DFT results

Ag5AuCu2 intermetallic (I4/mmm, tetragonal) / MACE-MPA-0 (machine-learned potential) / Voigt–Reuss–Hill shear modulus 30.72 GPa / isotropic Young's modulus in the Voigt–Reuss–Hill (VRH) scheme 83.31 GPa / elastic modulus C11 153.2 GPa / elastic modulus C12 53.55 GPa / elastic modulus C13 83.64 GPa / elastic modulus C33 119.6 GPa
VPd5 intermetallic (Cmmm, orthorhombic) / PBEsol+DMFT / maximum dynamically screened moment of a d shell in the paramagnetic state 1.116 Bohr magnetons / largest instantaneous d-electron local moment 2.172 Bohr magnetons / quasi-particle mass in units of the bare band mass 1.695
Au5Ge (C2/m) / PET-OMat-S (machine-learned potential) / volume 18.1 Å³/atom
CaSn2Se3 (calcium tin selenide) (P-3m1, trigonal) / r2SCAN meta-GGA / a-axis length 4.252 Å / c 10.48 Å / mass density 5.204 g/cm³ / mean nearest-neighbor separation 2.998 Å